Task: estimate the r²SCAN result for monoclinic Rb3Sc3Po2Se4 [C2/m].
Answer: density 5.06 g/cm³, energy above competing phases 30 meV/atom and cohesive energy 4.00 eV/atom

Task: estimate the r2SCAN+rVV10 result for tetragonal CdAl2SnAs4 [I-4].
Answer: density 4.84 g/cm³, energy above competing phases 13 meV/atom and cohesive energy 3.45 eV/atom